CoPtCu intermetallic (Imm2) was studied in DFT (r2SCAN), where its magnetization M equals 0.80 μ_B/atom.
strontium barium sulfide (Sr4BaS5) (I4/mmm) was studied in DFT (r2SCAN) (remark: without LO-TO splitting), where its highest phonon wavenumber at q = 0 (without LO–TO splitting) equals 267 cm-1.
Within DFT (r2SCAN), TaMoNiPt intermetallic (Pmmm) is found to have a mean atomic volume of 14.6 Å³ per atom.
Ca2AuP (R3m) was studied in MS2, where its electron band mass equals 0.45 m₀.
beryllium magnesium telluride (BeMg3Te4) (Cm) (uniaxial strain ∥ [010]: -0.5%) was studied in DFT (r2SCAN) (remark: without LO-TO splitting), where its highest phonon wavenumber at q = 0 (without LO–TO splitting) equals 426 cm-1.
zirconium titanium nitride (ZrTiN2) (R-3m) was studied in DFT (r2SCAN), where its ρλ figure of merit for basal-plane transport equals 7.301 10⁻¹⁶ Ω m², its out-of-plane (c-axis) ρλ product equals 6.602 10⁻¹⁶ Ω m² and its total energy with respect to the P-6m2 structure equals -94.49 meV/atom.
Zr6NiIn2 intermetallic (P-62m) was studied in hybrid DFT (HSE06), where its frequency of the lowest Γ-point optical mode (negative values denote imaginary frequencies) equals 77.99 cm-1.
magnesium mercury telluride (MgHgTe2) (P-4m2) (ε_biax = +1% in the (001) plane) was studied in DFT (r2SCAN) (remark: without LO-TO splitting), where its highest phonon wavenumber at q = 0 (without LO–TO splitting) equals 245 cm-1.
Within DFT (PBEsol), Ta3AuZn2 intermetallic (P4/mmm) (constrained to the Ta3CuZn2 lattice) is found to have a density of electronic states g(E) within roughly 0.2 eV on either side of the Fermi level of 0.461 states/eV per atom.
Within hybrid DFT (HSE06), potassium sodium phosphide (KNa2P) (Pmmn) is found to have a mean atomic volume of 28.1 Å³ per atom.
SrCaAlNbO6 (F-43m) was studied in DFT (r2SCAN), where its enthalpy of formation equals -3.26 eV/atom.
Within TASK, Pb6S3Se2Te (P3m1) is found to have an electron band mass of 0.41 m₀.
sodium lithium calcium phosphide (Na2Li2CaP2) (R-3m) (constrained to the Na2Li2SrP2 lattice) was studied in WC, where its frequency of the lowest Γ-point optical mode (negative values denote imaginary frequencies) equals 115.8 cm-1.
TiTeSe2S2 (P-1) (ε_biax = +3.6% in the (100) plane) was studied in r2SCAN+D3(BJ), where its frequency of the lowest Γ-point optical mode (negative values denote imaginary frequencies) equals -64.66 cm-1.
Within MACE-MPA-0 (machine-learned potential), BaAl2SiSe6 (P1) (remark: without LO-TO splitting) is found to have a highest phonon wavenumber at q = 0 (without LO–TO splitting) of 406 cm-1.
LaScGa2 intermetallic (P4/mmm) (ε = +1% along [001], all other strain components zero) was studied in DFT (r2SCAN), where its average nearest-neighbor distance ⟨dNN⟩ equals 3.006 Å, its minimum distance from La to its nearest neighbors equals 3.287 Å and its longest La bond length in the first coordination shell equals 3.597 Å.